| compound | case | theory | remark | result |
|---|---|---|---|---|
| reaction Rh(Cp)* + O* → Rh* + cyclo[CH(O)CHCHCHCH]* on Rh(211) | - | harmonic transition-state theory on rev-vdW-DF2 | this method missed its lab check on barriers; an adsorbate's ring lies on the surface, and has nearly left its metal; the saddle is only one stage's, and another may be higher; a much lower path may exist; DFT didn't follow the whole path | log10 k_fwd (s⁻¹ per site, unit coverages) at 200 °C -11.0; log10 k_fwd (s⁻¹ per site, unit coverages) at 300 °C -6.8; log10 k_fwd (s⁻¹ per site, unit coverages) at 400 °C -3.8 |
| α-quartz SiO2(10-10) with 7.6 vicinal silanols per nm² | etch step (*O)2Si(OH)2 + H2O(g) → (*O)Si(OH)3 + *OH (H2O breaking the Si-O back bond, with a neighbouring group of the surface as the proton's relay; once the site has reacted with 1 H2O), A_cell = 1.31 nm² | r2SCAN+rVV10 | charges from the smooth valence density | sum of the Bader charges of the atoms from the gas phase at the TS -0.03 e; sum of the Bader charges of the atoms from the gas phase (products adsorbed) -0.09 e |
| interface model of orthorhombic Hf0.5Zr0.5O2(100) on a-SiO2 | Si atom (bonded to 2 O at 1.65 to 1.74 Å, 1 Hf at 2.60 Å and 1 Zr at 2.76 Å; 1.0 Å from the defect's centre; 0.1 Å into the amorphous SiO2 from the interface) at an O vacancy (charge -2; 0.4 Å into the orthorhombic Hf0.5Zr0.5O2 from the interface) in a stack | PBEsol ΔSCF on HSE06 geometries | atoms' shifts narrowly missed their lab check; one small model of the interface; the alloy is an ordered stand-in; the frozen core made Si's shifts 12% too large in test molecules | Si 2p core-level shift relative to the same atom in the defect-free structure -3.74 eV; initial-state contribution to the Si 2p core-level shift relative to the same atom without the defect -2.73 eV; ΔE_B^final(Si 2p), screening term only, vs. the same atom without the defect -1.01 eV |
| 2-atom ruthenium cluster on the (111) surface of silicon, each top Si atom capped by one H | lowest-energy configuration found, surface reaction allowed | HSE06+D3(BJ)//r2SCAN+rVV10 | the same calculation in r2SCAN+rVV10 missed its lab check; an atom lies within the surface; the lowest form lies wholly beneath the top layer; it reacts with the surface, and a lower structure may well be missing | E_b/n relative to isolated adatoms (positive = attractive) 0.23 eV; energy released per atom on forming the adsorbed cluster from free gas-phase atoms (positive if exothermic) 4.76 eV |